First-principles data

We ran r²SCAN on a (101) slab of tetragonal SrAg9Zn2 (I41/amd, no. 141) and found that its E_vac − E_F is 3.6 eV.

When the (311) surface of Ag5Au5Zn2 (C2/m) is calculated with r²SCAN, the E_vac − E_F is 4.8 eV.

We ran r2SCAN+rVV10 on a (110) slab of orthorhombic BaCu2Al3 (Cmcm, no. 63) and found that its E_vac − E_F is 2.9 eV.

When a (0001) slab of rhombohedral Zr8C5 (R-3m, no. 166) is calculated with r²SCAN, the E_vac − E_F is 4.6 eV.

When a (100) slab of orthorhombic Ca2Mg (Pnma, no. 62) is calculated with r2SCAN+rVV10, the E_vac − E_F is 2.8 eV.

We ran r²SCAN on a (301) slab of tetragonal Sc8Te (I4/mmm, no. 139) and found that its E_vac − E_F is 3.6 eV.

When the (011) surface of Ca2Rh3Al5 (Ibam) is calculated with r²SCAN, the E_vac − E_F is 3.8 eV.

When a (110) slab of cubic TiNbRe2 (Fm-3m, no. 225) is calculated with r²SCAN, the E_vac − E_F is 4.6 eV.

When the (101) surface of Ta4NiB (P4/mcc) (no spin) is calculated with r²SCAN, the E_vac − E_F is 4.0 eV.

When a (110) slab of cubic Lu3TlC (Pm-3m, no. 221) is calculated with r²SCAN, the E_vac − E_F is 2.4 eV.

We ran r2SCAN+rVV10 on a (110) slab of monoclinic Cs3P2 (C2/c, no. 15) and found that its E_vac − E_F is 1.4 eV.

When a (103) slab of tetragonal Pa2Mo (I4/mmm, no. 139) is calculated with r²SCAN, the E_vac − E_F is 3.5 eV.

When a (121) slab of tetragonal Ho2Tl3 (P4/m, no. 83) is calculated with r²SCAN, the E_vac − E_F is 3.9 eV.

When a (010) slab of orthorhombic Sr5Rh14B10 (Fmmm, no. 69) is calculated with r²SCAN, the E_vac − E_F is 3.0 eV.

When a (210) slab of CsCl-type FeCo is calculated with RPBE, the E_vac − E_F is 4.2 eV.

When a (111) slab of cubic HoGa (Pm-3m, no. 221) is calculated with r²SCAN, the E_vac − E_F is 3.7 eV.